First-principles data

Formula; System; Method; Remark; Morse-estimated fundamental ν01 [cm-1]
GaN(10-10) with 1 ML NH2 atop surface Ga and 1 ML H atop surface N (one per site); band of the N-H stretch of hydrogen-bonded NH bonded to Ga and Hf (one mode per cell) at the reacting site after the step N-H* + HfCl4 → N-HfCl3* + HCl, supercell cross-section 1.0 nm²; r²SCAN+rVV10; "the product may have lower forms; rough for a hydrogen-bonded group"; 3050
AlN(10-10), with one NH2 on each top Al and one H on each top N; band of the N-H stretch of hydrogen-bonded NH bonded to three Al (one mode per cell) at the reacting site after the step N-H* + N-Hf(NH2)3* → (N)2Hf(NH2)2* + NH3 (earlier: HfCl4 binds at N-H and loses Cl as HCl, then NH3 replaces the grafted group's Cl with NH2, releasing HCl (three times)), 0.9 nm² cell; r²SCAN+rVV10; "the product may have lower forms; rough for a hydrogen-bonded group"; 2987
OH-terminated α-cristobalite SiO2(101) with 4.9 single Si-OH groups per nm²; band of the O-H stretch of hydrogen-bonded OH bonded to Si (one mode per cell) at the reacting site before the step O-HfCl2(OH)* + H2O → O-HfCl(OH)2* + HCl (earlier: HfCl4 binds at O-H and loses Cl as HCl, then H2O replaces the grafted group's Cl with OH, releasing HCl), supercell cross-section 1.6 nm²; r²SCAN+rVV10; "such values missed their lab check in r2SCAN+rVV10; rough for a hydrogen-bonded group"; 3148
hydroxylated α-Al2O3(0001) (15.3 bridging OH/nm²); band of the O-H stretch of hydrogen-bonded OH bonded to two Al and Hf (2 modes per cell) at the reacting site after the step O-H* + HfBr4 → O-HfBr3* + HBr, supercell cross-section 1.4 nm²; r²SCAN+rVV10; "such values missed their lab check in r2SCAN+rVV10; the product may have lower forms; rough for a hydrogen-bonded group"; 3141
β-Si3N4(0001) functionalized with NH2 at 6.0/nm² and NH at 6.0/nm²; band of the less bonded N-H stretch of hydrogen-bonded NH2 bonded to Hf and Si (one mode per cell) at the reacting site after the step N-H* + HfCl4 → N-HfCl3* + HCl, supercell cross-section 1.5 nm²; r²SCAN+rVV10; "such values missed their lab check in r2SCAN+rVV10; the product may have lower forms; rough for a hydrogen-bonded group"; 3312
amorphous InGaZnO4 with 6.9 OH/nm²; band of the O-H stretch of hydrogen-bonded OH bonded to Al and In (one mode per cell) at the reacting site before the step O-H* + O-AlCl2* → (O)2AlCl* + HCl (earlier: AlCl3 monomer binds at O-H and loses Cl as HCl), supercell cross-section 1.2 nm²; r²SCAN+rVV10; "such values missed their lab check in r2SCAN+rVV10; one small patch, and a learned potential made the glass; other bonds also changed, which the equation doesn't show; rough for a hydrogen-bonded group"; 2748